tetragonal MoW3O12 (space group I4mm) (uniaxial strain ε = +2.4% along [100]) was studied in r²SCAN (remark: doubtful: two programs disagree under PBEsol), where its ⟨d_NN⟩ equals 1.831 Å and its shortest center-to-vertex distance in the Mo coordination polyhedron equals 1.727 Å.
BaBi2S4 (space group Cmcm) (on the lattice of SrBi2S4) was studied in r²SCAN, where its ⟨d_NN⟩ equals 2.780 Å and its average distance from the Ba site to its 6 nearest neighbors equals 3.125 Å.